Within r2SCAN meta-GGA, Ni2ZnAl2 (P-3m1) is found to have a formation energy from the elements of -0.5 eV per atom.

Within r2SCAN meta-GGA, Li2CuTiO4 (I-4m2, #119) is found to have a formation energy from the elements of -2.3 eV per atom.

Within DFT (PBE), NpRh3 (Pm-3m) is found to have a formation energy from the elements of -0.4 eV per atom.

Rb3CrSe4 (Fmm2, #42) was studied in r2SCAN meta-GGA, where its formation energy from the elements equals -1.0 eV per atom.

Within r2SCAN meta-GGA, Fe2In2Cr7S16 (Pm, #6) is found to have a formation energy from the elements of -0.9 eV per atom.

Within r2SCAN meta-GGA, YPtSn (P63mc, #186) is found to have a formation energy from the elements of -1.1 eV per atom.

Within DFT (PBEsol), Li4GeO4 (Cmcm, #63) is found to have a formation energy from the elements of -2.0 eV per atom.

Within DFT (PBE), Cs4OI2 (I4/mmm) is found to have a formation energy from the elements of -1.3 eV per atom.

Within HSE06+D3, Sn3PS4Cl3 (R3, #146) is found to have a formation energy from the elements of -0.6 eV per atom.

Mo6Ir (R-3, #148) was studied in r2SCAN meta-GGA, where its formation energy from the elements equals 0.0 eV per atom.

Within r²SCAN+rVV10, TlHgI3 (Pnma, #62) is found to have a formation energy from the elements of -0.5 eV per atom.

RbCd2Zn2Sb3 (P63/mmc, #194) was studied in r²SCAN+rVV10, where its formation energy from the elements equals -0.2 eV per atom.

Within DFT (PBE), LuAsO4 (Cmcm) is found to have a formation energy from the elements of -2.3 eV per atom.

Gd2Si2O7 (C2/m, #12) was studied in DFT (PBE), where its formation energy from the elements equals -3.2 eV per atom.

SrSmIr (Cmcm) was studied in r2SCAN meta-GGA, where its formation energy from the elements equals -0.5 eV per atom.

Within r²SCAN+rVV10, Mg2(OH)3Cl (Pm, #6) is found to have a formation energy from the elements of -1.9 eV per atom. In the lab, (Mg(OH)2)3MgCl2 (phase not stated) shows a formation enthalpy of -1.9935 eV/atom (298 K).